Calculated properties

Cu2HgGeSe3Te (Cm, #8) was studied in r²SCAN, where its density equals 6.471 g/cm³, its mean distance to the nearest neighbour equals 2.466 Å, its lattice constant a equals 8.350 Å, its lattice constant b equals 8.323 Å, its lattice constant c equals 6.981 Å and its β of the conventional cell equals 126.0 °.
rock-salt TaC (Fm-3m, #225) (-0.5% equibiaxial strain in (110)) was studied in r²SCAN, where its density equals 14.52 g/cm³, its mean distance to the nearest neighbour equals 2.220 Å, its shortest distance from Ta to its first shell of neighbours equals 2.220 Å, its longest distance from Ta to its first shell of neighbours equals 2.230 Å and its strain normal to the (110) plane equals 0.354 %. Experiment gives unstrained TaC (cubic, Fm-3m) a density of 14.5 g/cm³ (293 K).
Within r²SCAN, Zr3V3C2N4 (P3m1) is found to have a density of 6.644 g/cm³, a mean distance to the nearest neighbour of 2.162 Å, a lattice constant a of 3.119 Å, a lattice constant c of 15.03 Å and a mean distance from the Zr site to its 6 nearest neighbours of 2.259 Å.
Within HSE06, ordered Ba3Mo0.5W0.5O6 (R-3, #148) is found to have a density of 5.880 g/cm³, a mean distance to the nearest neighbour of 2.141 Å, a lattice constant a of 10.26 Å, a lattice constant c of 12.04 Å, a mean distance from Mo to its 6 nearest neighbours of 1.931 Å and a mean distance from W to its 6 nearest neighbours of 1.929 Å.
Within r²SCAN, NaLi3Sr2Se4 (Cm) is found to have a density of 3.627 g/cm³, a mean distance to the nearest neighbour of 2.745 Å, a lattice constant a of 16.41 Å, a lattice constant b of 4.409 Å, a lattice constant c of 7.652 Å and a β of the conventional cell of 117.8 °.
In2O3 (P31c) was studied in r²SCAN, where its density equals 6.764 g/cm³, its mean distance to the nearest neighbour equals 2.090 Å, its lattice constant a equals 7.464 Å, its lattice constant c equals 5.651 Å and its mean distance from the In site to its first shell of neighbours equals 2.131 Å. Experimentally, In2O3 (D5_3, Ia-3) has a density of 7.179 g/cm³.
SnSe (P3m1, #156) was studied in r²SCAN+rVV10, where its density equals 5.397 g/cm³, its mean distance to the nearest neighbour equals 2.749 Å, its lattice constant a equals 3.925 Å, its lattice constant c equals 4.559 Å and its mean distance from the Se site to its 3 nearest neighbours equals 2.749 Å. In experiments on SnSe (orthorhombic, Pnma), the density is 6.179 g/cm³ (300 K).
Li3Ga (Fm-3m, #225) (-2.4% equibiaxial strain in (110)) was studied in r²SCAN, where its density equals 2.457 g/cm³, its mean distance to the nearest neighbour equals 2.678 Å, its shortest distance from Ga to its first shell of neighbours equals 2.681 Å, its longest distance from Ga to its first shell of neighbours equals 2.738 Å and its strain normal to the (110) plane equals 0.894 %.
HfV2C2 (R-3m, #166) was studied in r²SCAN, where its density equals 8.728 g/cm³, its mean distance to the nearest neighbour equals 2.085 Å, its lattice constant a equals 3.050 Å, its lattice constant c equals 21.56 Å and its mean distance from the Hf site to its 6 nearest neighbours equals 2.285 Å.
Within HSE06, NaAgN2O6 (R-3, #148) is found to have a density of 3.207 g/cm³, a mean distance to the nearest neighbour of 1.491 Å, a lattice constant a of 5.168 Å, a lattice constant c of 17.12 Å, a mean distance from Na to its 6 nearest neighbours of 2.401 Å and a mean distance from Ag to its 6 nearest neighbours of 2.517 Å.
BaSrPtGa (R3m, #160) was studied in r²SCAN, where its density equals 5.561 g/cm³, its mean distance to the nearest neighbour equals 2.938 Å, its lattice constant a equals 4.476 Å and its mean distance from the Ga site to its 3 nearest neighbours equals 2.584 Å.
Sr2LaFe2RuO9 (P-3m1, #164) was studied in r²SCAN, where its density equals 6.254 g/cm³, its mean distance to the nearest neighbour equals 2.106 Å, its lattice constant a equals 5.514 Å, its lattice constant c equals 6.765 Å, its mean distance from Fe to its 6 nearest neighbours equals 1.947 Å and its mean distance from Ru to its 6 nearest neighbours equals 1.958 Å.